Crystal; Symmetry; Case; Functional; Remark; Result
orthorhombic Ag2SnBiTe4; Imma; Imma order with 46% unlike pairs; WC; doubtful: it includes the strain energy of another functional's geometry; energy per atom referenced to the P2/m atomic arrangement 2.652 meV per atom
Y4SnBiS2; P2/m; -; PET-OMAD-S (machine-learned potential); -; wavenumber of the lowest-lying optical phonon at the Brillouin zone centre (negative if imaginary) 61.34 cm-1